| Compound | Symmetry | Case | Method | Phonon frequency at which cumulative κ_lat reaches 50% of the total [cm^-1] | Phonon frequency at which cumulative κ_lat reaches 90% of the total [cm^-1] |
|---|---|---|---|---|---|
| NiCo5O12 | P-1 | at 600 K | r2SCAN+U+rVV10 | 150 | 332 |
| rhombohedral RbHoO2 (rubidium holmium oxide) | R-3m | temp. 600 K | r2SCAN meta-GGA | 83 | 165 |
| monoclinic ordered CaTe0.5Se0.25S0.25 | P2/m | temp. 300 K | r2SCAN+rVV10 | 44 | 113 |
| stannite Cu2MgSnS4 | - | temp. 300 K | r2SCAN meta-GGA | 34 | 59 |
| Pb2UO2(PO4)2 | P-1 | at 300 K | r2SCAN meta-GGA | 33 | 265 |
| chalcopyrite CdGeAs2 | I-42d | at 600 K | r2SCAN+rVV10 | 28 | 99 |
| tetragonal Cd2OSe | I-42d | temp. 300 K | r2SCAN meta-GGA | 31 | 94 |
| tetragonal K-Ga compound KGa3 | I-4m2 | temp. 300 K | r2SCAN meta-GGA | 36 | 84 |
| Zr3AlC2 MAX phase | P63/mmc | at 300 K | r2SCAN meta-GGA | 72 | 204 |
| orthorhombic PbO (lead oxide) | Pmn21 | temp. 300 K | r2SCAN+rVV10 | 42 | 206 |
| orthorhombic Ba2Cu2O5 (barium copper oxide) | Pna21 | temp. 300 K | r2SCAN meta-GGA | 33 | 108 |
| monoclinic NbV3O8 (niobium vanadium oxide) | Cm | temp. 300 K | r2SCAN+U | 72 | 229 |
| monoclinic ordered BeSiAs1.5P0.5 | C2 | temp. 600 K | r2SCAN meta-GGA | 79 | 139 |
| scheelite-type EuVO4 | - | temp. 300 K | r2SCAN meta-GGA | 62 | 208 |
| ZrPtSn | F-43m | at 600 K | r2SCAN meta-GGA | 68 | 146 |
| hexagonal CsSmO2 (cesium samarium oxide) | P63/mmc | temp. 300 K | r2SCAN meta-GGA | 70 | 145 |